Simulation summary

* Rb<sub>2</sub>Be<sub>2</sub>Si<sub>2</sub>O<sub>7</sub> in Pnn2, orthorhombic: r²SCAN largest effective e<sub>31</sub> of a substrate-clamped film 0.04 C m⁻², highest piezoelectric harvester figure of merit 0.03 GPa
* Cu<sub>3</sub>TaSe<sub>3</sub>S in R3m, rhombohedral: HSE clamped-ion dielectric permittivity ε(∞) 5.78, optical refractive index 2.41, birefringence Δn 0.025, sub-bandgap reflectance 0.170, electronic polarizability 26.1 Å³ per formula unit
* Ag<sub>2</sub>AlBSe<sub>4</sub> in I-4, tetragonal: r²SCAN (remark: signs depend on the cell's orientation) r41 (electronic contribution) -1.27 pm/V, r63 (electronic contribution) -1.19 pm/V, r51 (electronic contribution) 0.56 pm/V, r13 (electronic contribution) 0.52 pm/V
* YCuW2O8 in P2/c, at T = 300 K: r²SCAN percentage ratio of third-order to harmonic forces under classical thermal sampling 16, four-phonon percentage of the total scattering rate of heat-carrying phonons 14, off-diagonal contribution to lattice thermal conductivity in percent 29
* Ca<sub>2</sub>BN<sub>2</sub>F in Pnma, orthorhombic: r²SCAN r.m.s. amplitude of vibration of calcium parallel to the a axis at 298 K 0.086 Å, b-axis RMS displacement of Ca at 298 K 0.085 Å, r.m.s. amplitude of thermal vibration of Ca along the c-axis at T = 298 K 0.094 Å, r.m.s. amplitude of vibration of boron parallel to the a axis at 298 K 0.086 Å, b-axis RMS displacement of B at 298 K 0.085 Å, r.m.s. amplitude of thermal vibration of B along the c-axis at T = 298 K 0.084 Å
* Ba<sub>3</sub>Ge<sub>2</sub>N<sub>2</sub> in P2<sub>1</sub>/m, monoclinic: r²SCAN+rVV10 percentage lattice strain Δa/a at 1% volume dilatation 0.32, axial strain ε<sub>b</sub> (%) at a volume strain of 1% 0.42, percent c-axis strain at 1% volumetric strain 0.24
* Tb-Pd-Ga compound TbPdGa in Pnma, orthorhombic: r²SCAN ħω_max 25 meV
* strontium magnesium phosphide Sr<sub>2</sub>MgP<sub>2</sub> in Cmc2<sub>1</sub>, orthorhombic, at 600 K: r²SCAN+rVV10 grain-interior phonon thermal conductivity parallel to a at 100 nm grain size 1.9 W m⁻¹ K⁻¹, κ<sub>L</sub> along b in a single 100 nm grain 1.0 W m⁻¹ K⁻¹, κ<sub>L</sub> ∥ c (within one 100 nm grain) 1.3 W m⁻¹ K⁻¹